With r2SCAN-D4//ωB97X-D3(BJ), we obtain for the reaction ZnCl(NC₄H₈)(g) + e⁻ → Zn(NC₄H₈)⁻(g) + Cl(g) (ligand: pyrrolidino) (remark: not checked against measurements) a thermochemical threshold E_th(0 K) of 3.17 eV.
With scalar-relativistic PBE0, we obtain for an isolated system of one neutral cesium atom and one neutral tantalum atom (lowest electronic state found, relative to the separate atoms) (remark: not checked against measurements; lacks spin-orbit coupling, which matters here) a pair interaction energy at an interatomic distance of 2 Å of 5.627 eV, a pair interaction energy at an interatomic distance of 2.2 Å of 2.292 eV, a pair interaction energy at an interatomic distance of 2.4 Å of 0.678 eV, a pair interaction energy at an interatomic distance of 2.6 Å of -0.180 eV and a pair interaction energy at an interatomic distance of 2.8 Å of -0.630 eV.
Calculations on a C-for-O substitution (C_O) in ordered Hf₀.₅Zr₀.₅O₂ (space group #7) (polar orthorhombic phase, Hf and Zr in alternate (001) planes, charge -1, spin 1/2, on the O site with 2 Hf and 2 Zr at a mean 2.19 Å, about C1 symmetry, nucleus: C with 2 Hf at 2.14 to 2.23 Å and 2 Zr at 2.19 to 2.21 Å, part of the defect and with the most spin) with DD-PBE0 on HSE06 geometries (remark: this charge is never the stable one) yield an isotropic ¹³C hyperfine coupling constant of 27.2 MHz, a b(¹³C) (where A∥ = a + 2b) of 57.8 MHz and a Voronoi atomic spin population ρ of 0.662 electrons.
Calculations on the reaction H* + H* → H2(g) (recombinative desorption) at neighbouring atoms of two dimers in one row (Si-H and Si-H) on H-covered Si(001)-2×1, calculated in a cell of four dimers (1.18 nm² cell) with r2SCAN+rVV10 yield a transition-state interatomic distance of the H–H bond made in the reaction of 0.80 angstrom, a R(Si-H) in the transition-state geometry, shorter of the two bonds broken of 2.26 angstrom, a transition-state interatomic distance of the Si–H bond broken in the reaction, larger of two values of 2.27 angstrom and a lower bound on the magnitude of the imaginary frequency at the transition state of 350 cm^-1.
With ωB97X-D3(BJ), we obtain for the gas-phase silylation Ir(EtCp)(cod) + SiH4 → Ir(SiH3)(cod) + EtCpH (EtCpH: 1-ethylcyclopentadiene, cod: 1,5-cyclooctadiene) an entropy of the singlet transition state for step 1 of 2 relative to the separated reactants at 298 K and 1 bar of -152.1 J/(mol K) and a ΔZPVE (TS minus isolated reactants, singlet PES, step 1 of 2) of 5.3 kJ/mol.
With PBEsol on HSE06 geometries, we obtain for a missing C atom (v_C) in 4H-SiC (4H polytype, charge -1, spin 1/2, on the quasi-cubic site of C, about Cs symmetry, nucleus: Si with 3 C at 1.95 to 2.07 Å and 1 Si at 2.55 Å, 2.77 Å from the atom with the most spin) a Voronoi atomic spin population ρ of 0.105 electrons.
Calculations on the reaction Si-Si + H2O → Si-OH + H-Si of one molecule with one Si-Si bond in hydrogenated amorphous silicon, with 10% H (modelled as H12Si108) (at one 2.34 Å bond picked as typical, with the attacked Si bonded to 4 Si, and the leaving Si to 4 Si at angles of 106°, 106° and 109° to the bond) with transition-state theory on r2SCAN+rVV10 (remark: not checked against measurements; a learned potential made the glass; other bonds change too; the highest of 2 saddles; a higher saddle may lie on the way; no tunnelling or back reaction) yield a common logarithm of the preexponential factor A in s⁻¹ (T = 25 °C, zero-point contribution included) of 15.2, a decadic logarithm of the rate coefficient in s⁻¹ for a molecule in the site neighbouring the bond at 400 °C of 7.1, a common logarithm of the preexponential factor A in s⁻¹ (T = 400 °C, zero-point contribution included) of 13.8, a decadic logarithm of the rate coefficient in s⁻¹ for a molecule in the site neighbouring the bond at 900 °C of 9.5 and a common logarithm of the preexponential factor A in s⁻¹ (T = 900 °C, zero-point contribution included) of 13.4.
Calculations on the (110) BCC Ta/(111) FCC Rh stack (listed from the bottom up, matched at 9:11 surface cells, strained by up to 0.3%, each crystal's close-packed rows turned from the last one's by 5°) with r²SCAN (remark: this method missed its lab check; an idealized interface; it has moments that may be an artifact) yield a W_adh, Rh on Ta of 5.59 J/m².
With harmonic transition-state theory on rev-vdW-DF2, we obtain for the reaction Ta(NH3)Br4* → Ta(NH3)Br3* + Br* on N-terminated ε-TaN(10-11) (remark: this method missed its lab check on barriers) a log10 k_fwd (s⁻¹) at 200 °C of 12.2, a log10 k_fwd (s⁻¹) at 300 °C of 12.2, a log10 k_fwd (s⁻¹) at 400 °C of 12.2 and a common logarithm of the rate constant of the back reaction in s⁻¹ per site, at 300 °C and unit coverages of 0.2.
Calculations on a P-for-Si substitution (P_Si) in Ni₂Si (space group #62) with LAK + defect scattering theory (remark: not checked against measurements) yield an average residual resistivity per at.% over crystal directions, dilute limit of 4.29 μΩ cm per at.%.
With transition-state theory on optB88-vdW//r2SCAN+rVV10, we obtain for the reaction HfCp(NMe2)3 → C11H22HfN3* + H* (by C-H scission; HfCp(NMe2)3 = (cyclopentadienyl)tris(dimethylamido)hafnium) at a full inhibitor layer of iodoethane (bound by EtI → C2H5* + I*; 2.7 per nm²) on Cu(111) (clean surface) (1.48 nm² cell, gas at 10 Pa) (remark: not checked against measurements; a product has no bond to the surface, and might desorb; an unconfirmed saddle; the inhibitors move aside, over an unknown barrier; with estimated vibrations) a log10(k_−1/s⁻¹) for the reverse step at 250 °C of 11.6.
Calculations on gaseous SiCl2(SMe2) (name: dichloro(dimethyl sulfide)silicon) with ωB97M-V//ωB97X-D3(BJ) yield a cation relaxation energy (E_relaxed − E_neutral geometry) of -0.69 eV.
With rev-vdW-DF2, we obtain for the reaction RhCp(CO)2(g) + 23/6 O3(g) → Rh(s) + 2/3 CpH(g) + 5/3 CO2(g) + 2 CO(g) + 23/6 O2(g) + 1/2 H2O(g) (remark: this method missed its lab check, putting depositions too far uphill) a reaction energy (electronic) of -11.68 eV, a ΔG at 200 °C with each gas at 1 bar of -14.31 eV, a ΔG at 300 °C with each gas at 1 bar of -14.85 eV and a ΔG at 400 °C with each gas at 1 bar of -15.38 eV.
Calculations on electron-impact dissociative attachment of PdO(OH) gas forming Pd(OH) and O⁻ with r2SCAN-D4//ωB97X-D3(BJ) (remark: not checked against measurements) yield a thermochemical threshold E_th(0 K) of 2.00 eV.
With LAK on r2SCAN geometries, we obtain for an O atom (bonded to 3 Ga; 2.21 Å from the defect) at an O vacancy holding one H (charge -1; as H on metal; the missing O was bonded to 1 In, 1 Ga and 2 Zn; nearest metals Ga at 1.2 Å, Ga at 1.7 Å, Ga at 2.8 Å, Zn at 3.0 Å and In at 3.3 Å) in amorphous InGaZnO₄ quenched at 3 K/ps (remark: such values missed their lab check; a learned potential made the glass; it may ionize in a larger cell; metals trap two of the electrons, and in HSE06 such forms are almost never as stable as charge +1) a ¹⁷O quadrupole coupling constant (C_Q) of 5.40 MHz.
With vdW-DF2, we obtain for EtCOOH adsorbed on bare Co(0001) (coverage 1.19 per nm², intact) a shortest bond from adsorbate O to surface Co of 2.14 angstrom.